Formula & Symmetry & Functional & Result \\
\hline
CsHgI$_{2}$F & P2$_{1}$/m & r2SCAN+rVV10 & electrons per atom (filled shells, Cs 5p) 6.0; band centre from the valence band top (filled shells, Cs 5p) -6.59 eV; electrons per atom (filled shells, Hg 5d) 9.9; band centre from the valence band top (filled shells, Hg 5d) -5.61 eV; electrons per atom (filled shells, I 5p) 5.5; band centre from the valence band top (filled shells, I 5p) -0.99 eV \\
KInP$_{2}$S$_{7}$ & C2 & r2SCAN & electrons per atom (filled shells, S 3p) 4.6; band centre from the valence band top (filled shells, S 3p) -2.24 eV \\
SbOF3 & Immm & r2SCAN+rVV10 & electrons per atom (filled shells, Sb 5s) 0.6; band centre from the valence band top (filled shells, Sb 5s) -8.63 eV; electrons per atom (filled shells, Sb 5p) 0.9; band centre from the valence band top (filled shells, Sb 5p) -5.20 eV; electrons per atom (filled shells, O 2p) 5.1; band centre from the valence band top (filled shells, O 2p) -1.63 eV \\
silver gallium aluminum oxide (Ag$_{2}$GaAlO$_{4}$) & I$\bar{4}$ & r2SCAN & electrons per atom (filled shells, Al 3p) 0.7; band centre from the valence band top (filled shells, Al 3p) -4.06 eV; electrons per atom (filled shells, O 2p) 5.1; band centre from the valence band top (filled shells, O 2p) -3.24 eV \\
CsEuPSe4 & P21/m & r2SCAN+rVV10 & electrons per atom (filled shells, Cs 5p) 6.0; band centre from the valence band top (filled shells, Cs 5p) -9.65 eV; electrons per atom (filled shells, Eu 5d) 1.4; electrons per atom (filled shells, Eu 4f) 6.9; band centre from the valence band top (filled shells, Eu 4f) -0.11 eV; electrons per atom (filled shells, P 3p) 2.9 \\
rubidium actinium aluminum sulfide (RbAc$_{2}$AlS$_{5}$) & I4/mcm & r2SCAN+rVV10 & electrons per atom (filled shells, Rb 4p) 6.0; band centre from the valence band top (filled shells, Rb 4p) -10.05 eV; electrons per atom (filled shells, Al 3p) 1.7; electrons per atom (filled shells, Ac 6d) 1.8; electrons per atom (filled shells, Ac 5f) 0.5; band centre from the valence band top (filled shells, Ac 5f) -2.69 eV \\
NbNiGe & Pnma & r2SCAN & electrons per atom (filled shells, Nb 4d) 4.3; band centre from the Fermi level (filled shells, Nb 4d) -2.59 eV; electrons per atom (filled shells, Ni 3d) 8.9; band centre from the Fermi level (filled shells, Ni 3d) -2.32 eV; electrons per atom (filled shells, Ge 4s) 1.3; band centre from the Fermi level (filled shells, Ge 4s) -9.90 eV \\
BaSrAuGeSi$_{2}$ & Fmmm & r2SCAN & electrons per atom (filled shells, Ba 5p) 6.0; band centre from the Fermi level (filled shells, Ba 5p) -13.45 eV; electrons per atom (filled shells, Au 5d) 9.7; band centre from the Fermi level (filled shells, Au 5d) -5.17 eV; electrons per atom (filled shells, Ge 4s) 1.5; band centre from the Fermi level (filled shells, Ge 4s) -8.83 eV \\
zirconium niobium tin carbide (Zr$_{3}$NbSn$_{2}$C$_{2}$) & P3m1 & r2SCAN & electrons per atom (filled shells, Zr 4d) 3.0; band centre from the Fermi level (filled shells, Zr 4d) -2.87 eV; electrons per atom (filled shells, Nb 4d) 4.1; band centre from the Fermi level (filled shells, Nb 4d) -2.99 eV; electrons per atom (filled shells, Sn 5s) 1.4; band centre from the Fermi level (filled shells, Sn 5s) -7.74 eV \\
Bi3Te2Cl10 & P-1 & r2SCAN+rVV10 & electrons per atom (filled shells, Bi 6s) 2.0; band centre from the valence band top (filled shells, Bi 6s) -9.64 eV; electrons per atom (filled shells, Bi 6p) 1.8; electrons per atom (filled shells, Te 5s) 1.9; band centre from the valence band top (filled shells, Te 5s) -10.48 eV; electrons per atom (filled shells, Te 5p) 3.7 \\
intermetallic CaCuAu & C2/m & r2SCAN & electrons per atom (filled shells, Cu 3d) 9.9; band centre from the Fermi level (filled shells, Cu 3d) -2.69 eV; electrons per atom (filled shells, Au 5d) 9.8; band centre from the Fermi level (filled shells, Au 5d) -4.89 eV \\
La2PtCuZn4 & Amm2 & r2SCAN & electrons per atom (filled shells, Cu 3d) 9.7; band centre from the Fermi level (filled shells, Cu 3d) -3.38 eV; electrons per atom (filled shells, Zn 3d) 9.9; band centre from the Fermi level (filled shells, Zn 3d) -7.37 eV \\
TlSbSiSe$_{4}$ & P2$_{1}$/m & r2SCAN+rVV10 & electrons per atom (filled shells, Si 3p) 2.3; electrons per atom (filled shells, Se 4p) 4.5; band centre from the valence band top (filled shells, Se 4p) -2.29 eV \\
C$_{16}$H$_{32}$N$_{6}$NiO$_{14}$ & P$\bar{1}$ & r2SCAN+rVV10 & electrons per atom (filled shells, N 2p) 3.1; band centre from the valence band top (filled shells, N 2p) -5.26 eV; electrons per atom (filled shells, H 1s) 0.5; band centre from the valence band top (filled shells, H 1s) -6.69 eV; electrons per atom (filled shells, Ni 3d) 8.2; band centre from the valence band top (filled shells, Ni 3d) -1.20 eV \\
cesium magnesium bromide (Cs$_{6}$MgBr$_{8}$) & Fm$\bar{3}$m & r2SCAN+rVV10 & electrons per atom (filled shells, Cs 5p) 6.0; band centre from the valence band top (filled shells, Cs 5p) -6.59 eV; electrons per atom (filled shells, Br 4p) 5.8; band centre from the valence band top (filled shells, Br 4p) -0.67 eV \\
barium bismuth iodide (Ba$_{4}$BiI$_{3}$) & P2/c & r2SCAN+rVV10 & electrons per atom (filled shells, Ba 5p) 6.0; band centre from the Fermi level (filled shells, Ba 5p) -15.08 eV; electrons per atom (filled shells, Bi 6s) 1.8; band centre from the Fermi level (filled shells, Bi 6s) -10.55 eV; electrons per atom (filled shells, Bi 6p) 5.0; band centre from the Fermi level (filled shells, Bi 6p) -2.08 eV \\
Ti3VCo2 & P4/mmm & r2SCAN & electrons per atom (filled shells, Ti 3d) 3.0; band centre from the Fermi level (filled shells, Ti 3d) -1.87 eV; electrons per atom (filled shells, V 3d) 4.0; band centre from the Fermi level (filled shells, V 3d) -1.21 eV; electrons per atom (filled shells, Co 3d) 7.8; band centre from the Fermi level (filled shells, Co 3d) -2.47 eV \\
MnH2Se2O8 & P2_1/c & r2SCAN+U & electrons per atom (filled shells, O 2p) 4.9; band centre from the valence band top (filled shells, O 2p) -3.69 eV \\
lanthanum iron iridium silicide (La$_{2}$FeIrSi$_{4}$) & Amm2 & r2SCAN & electrons per atom (filled shells, La 5d) 2.3; band centre from the Fermi level (filled shells, La 5d) -2.79 eV; electrons per atom (filled shells, La 4f) 0.2; band centre from the Fermi level (filled shells, La 4f) -2.08 eV; electrons per atom (filled shells, Fe 3d) 6.9; band centre from the Fermi level (filled shells, Fe 3d) -1.96 eV \\
Mg13Al16 & I-43m & r2SCAN & electrons per atom (filled shells, Al 3p) 2.6; band centre from the Fermi level (filled shells, Al 3p) -3.54 eV \\
ZrAu4Zn3 & R-3m & r2SCAN & electrons per atom (filled shells, Zr 4d) 3.2; band centre from the Fermi level (filled shells, Zr 4d) -2.55 eV; electrons per atom (filled shells, Au 5d) 9.7; band centre from the Fermi level (filled shells, Au 5d) -5.07 eV; electrons per atom (filled shells, Zn 3d) 10; band centre from the Fermi level (filled shells, Zn 3d) -7.70 eV \\
rubidium strontium titanium chloride (RbSrTiCl$_{6}$) & Cc & r2SCAN+U+rVV10 & electrons per atom (filled shells, Rb 4p) 6.0; band centre from the valence band top (filled shells, Rb 4p) -9.96 eV; electrons per atom (filled shells, Ti 3d) 2.4; band centre from the valence band top (filled shells, Ti 3d) -2.62 eV; electrons per atom (filled shells, Cl 3p) 5.6; band centre from the valence band top (filled shells, Cl 3p) -3.09 eV \\
Y2RuZn & Fm-3m & r2SCAN & electrons per atom (filled shells, Y 4d) 2.3; band centre from the Fermi level (filled shells, Y 4d) -1.87 eV; electrons per atom (filled shells, Ru 4d) 7.6; band centre from the Fermi level (filled shells, Ru 4d) -1.70 eV; electrons per atom (filled shells, Zn 3d) 9.9; band centre from the Fermi level (filled shells, Zn 3d) -7.40 eV \\
intermetallic CoIr$_{3}$ & R$\bar{3}$m & r2SCAN & electrons per atom (filled shells, Co 3d) 7.7; band centre from the Fermi level (filled shells, Co 3d) -2.65 eV; electrons per atom (filled shells, Ir 5d) 7.9; band centre from the Fermi level (filled shells, Ir 5d) -3.90 eV \\